{"compound": "BF3 adsorbed on α-cristobalite SiO2(101) with 4.9 single silanols per nm²", "system": "coverage 0.61 per nm², intact", "method": "r²SCAN+rVV10", "d_min(B_ads-O_surf) [Å]": 1.66, "smallest H-acceptor separation among surface-donated O-H···F hydrogen bonds [Å]": 1.78, "largest change in d(B–F) from the free to the adsorbed molecule [Å]": 0.068}